Task: estimate the hybrid DFT (HSE06) result for bismuth incorporated on the antimony sublattice (BiSb) in trigonal HgSb2 (space group P-3m1, #164) (doped with 8.33% bismuth).
Answer: density of states within about 0.4 eV of the Fermi level 0.278 states/eV per atom

Task: estimate the optB86b-vdW result for a neutral zirconium-site vacancy (VZr) (4-fold site) in trigonal Ge2PtZr6 (space group P31m, #157) (27-site supercell).
Answer: density of states within about 0.4 eV of the Fermi level 0.970 states/eV per atom

Task: estimate the rVV10 result for a sheet of monoclinic I2S2Zr (space group C2/m, #12) (4 monolayers).
Answer: electron affinity 4.8 eV

Task: estimate the DFT (PBEsol) result for tetragonal Ga2S2Se2Zn (space group P-42m, #111).
Answer: computed band gap 1.4 eV